Compound; Symmetry; Case; Functional; Remark; Result
MgBe3O4; #31; -; a fit to the RPA's screening (on r²SCAN's bands); -; range-separation parameter μ 1.49 Å⁻¹
ReBO4; #141; -; r2SCAN; -; magnetization M 0.00 μB/atom
LaSbSiO6; #182; -; Boltzmann equation in r²SCAN; -; "ratio of coherence conductivity κ_c to total lattice thermal conductivity κ_L at room temperature (BTE with the r2SCAN functional) 2.15 %; κ_ph anisotropy ratio (max/min, 300 K, r2SCAN-BTE) 1.12; smallest principal value of the lattice thermal conductivity tensor at room temperature calculated with the r²SCAN functional 10.4 W/m-K; average relative linewidth ⟨Γ/ω⟩ at room temperature from the r2SCAN phonon Boltzmann equation 0.92 %; isotropic average of the lattice thermal conductivity tensor at room temperature (Boltzmann transport, r2SCAN meta-GGA) 11.27 W/m-K"
K3Tc4O12; #195; -; r²SCAN+rVV10; the magnetic order is undecided; magnetization M 0.08 μB/atom
CdSn2GeSe4; #160; (10-17)-oriented surface; r2SCAN; -; surface formation energy 0.29 J/m2
Li2Mn3Co3NiGe3; #44; -; r2SCAN; -; "ρ 7.37 g/cm3; decomposition energy ΔE_d (compound minus competing phases) 86 meV/atom; cohesive energy 3.85 eV per atom; density of states at the Fermi energy 0.45 per eV per atom"
Lu3GaSe2; #71; -; r²SCAN+rVV10; -; magnetization M 0.00 μB/atom
BeAl2Se4; #82; -; HSE06; -; calculated min. direct gap 3.28 eV